Calculated properties

optB88-vdW run on 1T-titanium diselenide, La(Ti), 1 of 9 replaced finished: average DOS within approximately ±0.4 eV of the Fermi level = 0.296 states/eV per atom
r²SCAN run on SnGe2 in P3m1, B substituting for Ge (next to 4 Ge), 1 in 16 finished: average DOS within approximately ±0.4 eV of the Fermi level = 0.120 states/eV per atom
DFT-LDA run on hexagonal MoTiS4 in #187 (remark: doubtful) finished: average DOS within approximately ±0.4 eV of the Fermi level = 0.237 states/eV per atom
GGA-PBEsol run on monoclinic MoVTiHfO8 in #3 finished: average DOS within approximately ±0.4 eV of the Fermi level = 0.442 states/eV per atom, spin polarization ratio near the Fermi energy = 74.05 %, largest local spin magnetic moment μ_spin = 1.379 Bohr magnetons
optB86b-vdW run on rhombohedral MoCr2W3N6 in #146 finished: average DOS within approximately ±0.4 eV of the Fermi level = 0.622 states/eV per atom
GGA-PBEsol run on LuPd3 in Pm-3m, neutral Lu-on-Pd antisite, 32-atom cell (remark: doubtful) finished: average DOS within approximately ±0.4 eV of the Fermi level = 0.241 states/eV per atom
r²SCAN run on hexagonal RuFe7 in #187, Cu(Fe) (site 3 of 3), 1 of 21 replaced finished: average DOS within approximately ±0.4 eV of the Fermi level = 0.898 states/eV per atom, spin polarization ratio near the Fermi energy = -48.33 %, total spin moment ms of the cell = 59.62 Bohr magnetons, largest local spin magnetic moment μ_spin = 2.965 Bohr magnetons
GGA-PBEsol run on YRu3B2 in P6/mmm finished: average DOS within approximately ±0.4 eV of the Fermi level = 0.647 states/eV per atom